Simulation summary

r2SCAN meta-GGA run on zinc blende AlN with Nd on 4.17% of the cation sites, stress-free, one quasi-random Al46Nd2N48 cell (remark: not checked against measurements) finished: lattice parameter a = 4.416 Å
r2SCAN meta-GGA run on AlN in the NaCl (B1) structure containing 12.5% zinc and 4.17% tungsten on the metal sites, fully relaxed, single Al40Zn6W2N48 SQS (remark: not checked against measurements) finished: lattice parameter a = 4.098 Å
r²SCAN+rVV10 run on magnesium-doped wurtzite ZnS (4.17% of cation sites), fully relaxed, single Zn46Mg2S48 SQS (remark: not checked against measurements) finished: lattice parameter a = 3.800 Å, c = 6.236 Å
HSE06 hybrid DFT run on Al- and P-codoped o-Hf0.5Zr0.5O2 (Pca2₁), Al at 6.25% and P at 6.25% of the cation sublattice, fully relaxed, single Hf14Zr14Al2P2O64 SQS (remark: not checked against measurements) finished: lattice parameter a = 5.280 Å, cell parameter b = 5.019 Å, c = 5.085 Å
r2SCAN meta-GGA run on Mn-doped layered hexagonal ZnO (16.7% of cation sites, layers held flat), fully relaxed, single Zn40Mn8O48 SQS (remark: not checked against measurements) finished: lattice parameter a = 3.450 Å, c = 4.473 Å
DFT-LDA run on Ruddlesden-Popper phase Ba4Zr3O10, (001) film at 0% in-plane biaxial strain, SG Cmce, lattice vectors along the undistorted RP cell, a ≤ b (remark: not checked against measurements; its symmetry isn't settled) finished: lattice parameter a = 4.150 Å, unit-cell edge length b = 4.150 Å, lattice constant c = 29.733 Å, unit-cell volume per formula unit (V/Z) = 256.08 Å^3, ⟨B–X–B⟩ angle (B = octahedral cation, X = bridging anion) = 173.1 °
DFT (PBEsol) run on B1 MgO in which 1 Mg atoms are replaced by Nb and 3 more by Li, in 16 formula units, lowest arrangement found, stress-free, space group Fmm2, pseudocubic axes a ≤ b ≤ c (remark: not checked against measurements) finished: lattice parameter a = 4.196 Å, unit-cell edge length b = 4.236 Å, lattice constant c = 4.236 Å, unit-cell volume per formula unit (V/Z) = 18.82 Å^3, largest deviation of α, β or γ from 90° = 0.2 °
RPBE run on cobalt monosilicide in P2_13, B20 structure type finished: lattice parameter a = 4.455 Å [experiment: a = 4.444 Å (B20)]
DFT-LDA run on Ruddlesden-Popper Sr4Ti3O10 with 2 Pb for Sr in 2 formula units, lowest arrangement found, stress-free, space group P-1, the ideal Ruddlesden-Popper cell's axes a ≤ b (remark: not checked against measurements) finished: lattice parameter a = 3.847 Å, unit-cell edge length b = 3.868 Å, lattice constant c = 27.975 Å, unit-cell volume per formula unit (V/Z) = 208.04 Å^3, ⟨B–X–B⟩ angle (B = octahedral cation, X = bridging anion) = 171.2 °, largest deviation of α, β or γ from 90° = 1.5 °
r2SCAN meta-GGA run on Al0.75Sc0.25N with dual cation substitution by Zn (4.17%) and Zr (4.17%) in the layered-hexagonal (h-BN-type) phase, layers held planar, fully relaxed, single Al32Sc12Zr2Zn2N48 SQS (remark: not checked against measurements) finished: lattice parameter a = 3.424 Å, c = 4.308 Å
DFT-LDA run on TiO2 (anatase) with mixed substitutional and interstitial B doping (3 in place of Ti and 1 interstitial per 16 f.u.), lowest in energy of the arrangements tried, cell shape and volume relaxed, space group P1, parent anatase cell axes with a ≤ b (remark: not checked against measurements) finished: lattice parameter a = 3.769 Å, unit-cell edge length b = 3.784 Å, lattice constant c = 9.223 Å, unit-cell volume per formula unit (V/Z) = 32.86 Å^3, largest deviation of α, β or γ from 90° = 1.5 °
DFT-LDA run on perovskite SrTiO3 with 1 Ca for Sr and 1 Zr for Ti in 8 formula units, one quasi-random cell, stress-free, space group P1, pseudocubic axes a ≤ b ≤ c (remark: not checked against measurements) finished: lattice parameter a = 3.869 Å, unit-cell edge length b = 3.875 Å, lattice constant c = 3.876 Å, unit-cell volume per formula unit (V/Z) = 58.11 Å^3
r²SCAN+rVV10 run on rock-salt-structured MgO with Mg-site Be substitution (4 in 16 f.u.), one quasi-random cell, (001) film clamped to the lattice of NbN, space group P1, pseudocubic axes a ≤ b (remark: not checked against measurements; the rock-salt cell is far from its ideal form; the film keeps a shear from its dopants' order) finished: lattice parameter a = 4.391 Å, unit-cell edge length b = 4.399 Å, lattice constant c = 3.904 Å
DFT-LDA run on Zn-Ti codoped zincblende Al0.67Sc0.33N with 8.33% and 8.33% of the cations replaced, respectively, fully relaxed, single Al24Sc16Ti4Zn4N48 SQS (remark: not checked against measurements) finished: lattice parameter a = 4.525 Å
DFT (PBEsol) run on zinc blende Al0.67Sc0.33N with As on 2.08% of the anion sites, fully relaxed, single Al32Sc16N47As SQS (remark: not checked against measurements) finished: lattice parameter a = 4.557 Å
r2SCAN meta-GGA run on layered hexagonal (held flat) ZnO with Na on 4.17% of the cation sites and B on 4.17% of the cation sites, stress-free, one quasi-random Zn44Na2B2O48 cell (remark: not checked against measurements) finished: lattice parameter a = 3.382 Å, c = 4.563 Å